Calculated properties

gaseous OAc⁺, singlet, rearranged, cation of: the neutral radical of the acetato ligand; ωB97X-D3(BJ); Hirshfeld charge per O atom 0.01 e